First-principles data

formula, space group, case, theory, result
BaIrGeO6, P312, +2% biaxial (0001) strain at constant perpendicular cell length, N12, N(E) within ~0.2 eV of E_F 0.439 states/eV per atom; spin polarization around the Fermi energy 44.46 %; largest single-site spin moment (m_max) 1.235 μB; strain energy per atom 9.779 meV atom⁻¹; direction-averaged in-plane stress σ_ip (positive for tension) 5.771 GPa
Pt3Cu4, R3m, +1.5% (10-10) biaxial strain, r²SCAN, N(E) within ~0.2 eV of E_F 0.465 states/eV per atom; strain energy per atom 5.931 meV atom⁻¹; direction-averaged in-plane stress σ_ip (positive for tension) 4.756 GPa
ScSi2, Cmcm, sheared by +4.5% between the [010] and [100] axes, GGA-PBEsol, N(E) within ~0.2 eV of E_F 0.373 states/eV per atom; strain energy per atom 8.696 meV atom⁻¹; shear stress 3.792 GPa
ScPt2Sn, Cmcm, using the ScPt2Ge cell parameters, HSE03, N(E) within ~0.2 eV of E_F 0.198 states/eV per atom